LAK predicts that NbRu2Cu [P4/mmm] (remark: doubtful: it includes the strain energy of another functional's geometry) has an E_form of -0.06 eV/atom.
r2SCAN gives Cu2ZnSiSSe3 [P1] an E_form of -0.54 eV/atom.